Simulation summary

| crystal | symmetry | functional | heat of formation [eV per atom] |
|---|---|---|---|
| ordered Sn₀.₂₅Ge₀.₂₅Si₀.₅O₂ | Imm2, #44 | DFT (r2SCAN) | -2.3 |
| Cd₂BeS₂Se | P3m1, #156 | DFT (PBE) | -0.6 |
| NaAlNb₂O₆ | P4/mmm, #123 | DFT (PBE) | -2.2 |
| K2TaNbO6 | Pm | DFT (PBEsol) | -2.7 |